Crystal & Symmetry & System & Functional & Remark & Result \\
\hline
ordered Al$_{0.5}$In$_{0.5}$Cl$_{3}$ & C2/c & - & rev-vdW-DF2 & - & orientationally averaged effective hole mass (harmonic average) 2.312 m₀ \\
CAl$_{4}$Cl$_{6}$O & R3m & at 1 GPa & r2SCAN+D3(BJ) & doubtful & orientationally averaged effective hole mass (harmonic average) 1.543 m₀ \\
C$_{5}$H$_{11}$NO$_{2}$ & P2$_{1}$/c & at 4 GPa & LDA & doubtful & orientationally averaged effective hole mass (harmonic average) 3.139 m₀ \\
Bi$_{3}$ScSb$_{2}$Se$_{9}$ & P3m1 & - & vdW-DF2 & - & orientationally averaged effective hole mass (harmonic average) 0.494 m₀ \\
Sr2In3GaO8 & R-3m & - & HSE06 & doubtful & orientationally averaged effective hole mass (harmonic average) 1.908 m₀ \\
AgPbTeF & P4/nmm & - & SOGGA & - & orientationally averaged effective hole mass (harmonic average) 0.493 m₀; VRH shear modulus G 22.77 GPa; Young's modulus E in the Hill approximation 60.83 GPa; stiffness matrix element C11 98.74 GPa; stiffness matrix element C12 50.06 GPa \\
FeTeCl$_{7}$ & P1 & at 2 GPa & rev-vdW-DF2 & doubtful & orientationally averaged effective hole mass (harmonic average) 2.970 m₀ \\
ScGe2SbTe5 & P3m1 & - & rev-vdW-DF2 & - & orientationally averaged effective hole mass (harmonic average) 0.129 m₀ \\
C2H4N2Te2 & P21/c & - & r2SCAN+D3(BJ) & doubtful & orientationally averaged effective hole mass (harmonic average) 1.046 m₀ \\
KAg₂PSe₄ & I222 & with the lattice vectors of KAu₂PSe₄ & rSCAN & - & orientationally averaged effective hole mass (harmonic average) 0.467 m₀ \\
InBNP & C2/m & - & rev-vdW-DF2 & - & orientationally averaged effective hole mass (harmonic average) 0.393 m₀; VRH shear modulus G 35.71 GPa; Young's modulus E in the Hill approximation 94.87 GPa; Poisson's ratio ν$_{H}$ in the Hill approximation 0.328 \\
ordered Mg$_{0.5}$Zn$_{0.5}$SnP$_{2}$O$_{8}$ & C2/m & - & r2SCAN+rVV10 & - & orientationally averaged effective hole mass (harmonic average) 1.962 m₀ \\